DFT results

r2SCAN+SOC gives a neutral La vacancy (14-fold site) in La3YGa4 (P4/mmm) (32-atom cell) a density of states within about 0.4 eV of the Fermi level of 0.663 states/eV per atom.